Calculations on HfTaIn4 in P4/mmm with MACE-MPA-0 (machine-learned potential) yield a formation energy of 0.03 eV per atom.
Calculations on BaW2O6 in C2/m with r2SCAN yield a formation energy of -2.55 eV per atom.
With PBEsol, we obtain for CaCs$_{2}$SSe$_{3}$Zn$_{2}$ in Cm a formation energy of -1.22 eV per atom.
Calculations on Al$_{2}$H$_{2}$SSe in P1 with r2SCAN (remark: doubtful: it includes the strain energy of another functional's geometry) yield a formation energy of -0.62 eV per atom.
Calculations on MgHg4S3Te2 in I-4m2 with PET-OMat-S (machine-learned potential) yield a formation energy of -0.26 eV per atom.
Calculations on C$_{2}$CuN$_{2}$Te$_{2}$ in P$\bar{1}$ with HSE06+D3(BJ) yield a formation energy of 0.54 eV per atom.
Calculations on Hf$_{2}$In$_{3}$Mg$_{6}$Zr in C2/m with r²SCAN+SOC (remark: doubtful: it includes the strain energy of another functional's geometry) yield a formation energy of -0.18 eV per atom.
Calculations on Ag$_{2}$AlCu$_{5}$ in I4/mmm with LDA (remark: doubtful: it includes the strain energy of another functional's geometry) yield a formation energy of -0.01 eV per atom.
Calculations on AsNSr$_{2}$Zn in P2$_{1}$/m with PET-OMat-S (machine-learned potential) yield a formation energy of -0.83 eV per atom.
With r2SCAN, we obtain for P$_{2}$SrZn$_{2}$ in I4/mmm a formation energy of -0.74 eV per atom.
With LDA, we obtain for As$_{4}$B$_{3}$Ga$_{3}$Sb$_{2}$ in P3m1 (remark: doubtful: it includes the strain energy of another functional's geometry) a formation energy of 0.17 eV per atom.
Calculations on HfPd2 in P6/mmm with PET-OMat-S (machine-learned potential) yield a formation energy of -0.56 eV per atom.